crystal; symmetry; system; theory; remark; result
SrZrPI; R3m; point defect Ca_Sr, 1 in every 7 substituted; sX-LDA; doubtful: the average over energy may be far from the value at the Fermi level itself, and can even change the other way; electronic density of states near the Fermi level (within about 0.4 eV) 0.555 states/eV per atom
YSc2InN4; Cmmm; -; DD-RSH-CAM; -; "calculated widest band gap in the vicinity of the Fermi level 2.079 eV; calculated ε(lowest unoccupied) − ε(highest occupied) 2.079 eV"
VHf2Se6; P-31m; -; hybrid DFT (HSE06); doubtful: it includes the strain energy of another functional's geometry; heat of formation -1.3 eV atom⁻¹
Cs2TcCl4I2; I4/mmm; neutral point defect V_Tc, 36-atom supercell; DFT (r2SCAN); -; "mean outward relaxation of the nearest neighbours around the defect 0.268 Å; maximum change in position of a host atom 1.670 Å"
Ti3W5; C2/m; neutral point defect C_i, 24-atom simulation cell, Ti-rich chemical potentials; DFT (PBEsol); -; E_form -0.7 eV
AuAgIn(110); I4mm; 12.6 Å thin film; DFT (r2SCAN); -; "avg. NN distance rNN 2.903 Å; film thickness measured between the outermost atomic centers 10.56 Å; shortest nearest-neighbor distance 2.879 Å"
Fe3Al5; P4/mmm; neutral point defect V_Al (site 3 of 3), 32-atom simulation cell, Al-rich chemical potentials; PET-OMat-S (machine-learned potential); -; E_form 2.4 eV
Hf4RhCu; P4/mmm; Fe substituting for Cu, 1 in 4; DFT (PBEsol); -; electronic density of states near the Fermi level (within about 0.4 eV) 0.821 states/eV per atom
Sc3Ir2NiSn3; P31m; neutral point defect V_Sn, 27-atom supercell; BEEF-vdW; -; electronic density of states near the Fermi level (within about 0.4 eV) 0.494 states/eV per atom
TiNb2Ga2; P4/mbm; -; r2SCAN+SOC; -; electronic density of states near the Fermi level (within about 0.4 eV) 0.727 states/eV per atom
Ca2AgIn(110); Fm-3m; 7.9 Å thin film; v2-sregTM; -; work function 3.4 eV
ZrTiPdIn(110); P4mm; 8.5 Å thin film; HSEsol; -; calculated band gap 0.0 eV
CdHg2SeTe2; I-4m2; vanadium substituting for Cd, 1 in every 5 substituted; DFT (LDA); doubtful: the moment doesn't fit the electron count, so bands are partly filled on this k-mesh; "net μ_spin per cell 2.75 Bohr magnetons; largest single-site spin moment (m_max) 2.788 Bohr magnetons"
Zr6GeSb2; P-62m; -; DFT (PBEsol); -; heat of formation -0.8 eV atom⁻¹
FrKAu4P2; I-4m2; neutral point defect V_Fr, 32-atom supercell; DFT (r2SCAN); -; "mean outward relaxation of the nearest neighbours around the defect -0.158 Å; maximum change in position of a host atom 0.795 Å"
CoCuSn2; P-6m2; neutral point defect Sn_Cu, 32-atom supercell; AM05; -; electronic density of states near the Fermi level (within about 0.4 eV) 0.722 states/eV per atom